Computed values

When monoclinic AgAl2Te3I [Cm] is calculated with DFT-r2SCAN, the first-shell ⟨d⟩ at the Te site is 2.685 Å. When Tl2SnPbTe3 [Cm] is calculated with DFT-r2SCAN, the first-shell ⟨d⟩ at the Te site is 3.222 Å. We ran r2SCAN+D3(BJ) on AsTe2 [C2/m] and found that its first-shell ⟨d⟩ at the Te site is 2.739 Å. We ran r2SCAN+D3(BJ) on monoclinic In3AlTe6 [Cm] and found that its first-shell ⟨d⟩ at the Te site is 2.834 Å. When monoclinic CdPSeTe2 [C2/m] is calculated with HSE06+D3, the first-shell ⟨d⟩ at the Te site is 2.433 Å. When monoclinic RbSnTe2F [P21/m] is calculated with DFT-r2SCAN, the first-shell ⟨d⟩ at the Te site is 3.046 Å.